DFT results

1. Ga<sub>2</sub>BaH<sub>2</sub> (space group P-3m1): r2SCAN fraction of incident sunlight absorbed by an opaque specimen 60 %, visible light transmission (VLT) through a 10 nm film 39 %, hyperbolic bandwidth 0.00 eV, ⟨ε<sub>2</sub>^inter⟩ (800–2500 nm) 9.3